Simulation summary

Compound & Space group & Case & Theory & Volumetric change [%] \\
\hline
3R-tungsten(IV) selenide & - & at 1 GPa & PBE+D3(BJ) & -1.855 \\
Cd5 O6 Zn1 & P-3m1 & at 10 GPa & r²SCAN & -5.505 \\
Al3 Ni1 Ru1 & I4mm & at 2.5 GPa & PBE & -1.492 \\
Bi2 Ge1 Se2 Te2 & I-4m2 & at 2 GPa & PBE & -4.252 \\
lanthanum titanium trioxide (LaTiO3) & P-3m1 & at 5 GPa & PBE & -3.665 \\
B6 Ba2 Mg1 O12 & R-3 & at 1.5 GPa & PBE & -2.566 \\
Ba2 Cd1 S6 Te1 & I4/m & at 3 GPa & PBEsol & -5.327 \\
C3 Pb1 Si2 & P3m1 & at 1.5 GPa & PBEsol & -0.873 \\
Pb2CoZnS4 & P4/mmm & at 3 GPa & PBEsol & -5.844 \\
I1 P2 S4 Sc1 & P4/mmm & at 4.5 GPa & r²SCAN & -7.161 \\
Re1 S4 W1 & P-6m2 & at 3 GPa & rev-vdW-DF2 & -5.583 \\
LaIr3 & R-3m & at 8 GPa & r²SCAN & -3.579 \\
ordered Ni2Ge0.5Sn0.5 & P-6m2 & at 7.5 GPa & r²SCAN & -3.780 \\
Cu1 Fe1 P1 & P-62m & at 2 GPa & PBE & -1.307 \\
Ag2 In1 Ni1 & P3m1 & at 4 GPa & PBEsol & -3.381 \\
Ba1 S6 Sr1 Zr2 & P-6m2 & at 2 GPa & PBE & -4.203 \\
scandium orthoaluminate (ScAlO3) & R3c & at 4 GPa & PBEsol & -2.099 \\
Al1 La2 Mn1 O6 & P4/mmm & at 5 GPa & PBEsol & -2.329 \\
alpha-quartz SiO2 & P3221 & at 3 GPa & LDA & -6.901 \\
Pd4 Y3 & R-3 & at 4 GPa & PBE & -3.909 \\
TiNbO4 & P-4m2 & at 6 GPa & PBEsol & -3.227 \\
2H-aluminium nitride & - & at 10 GPa & PBEsol & -4.448 \\
Ru2 Si2 Y1 & I4/mmm & at 8 GPa & PBEsol & -4.322 \\
ZrNb2N3 & P-3m1 & at 4 GPa & PBEsol & -1.250 \\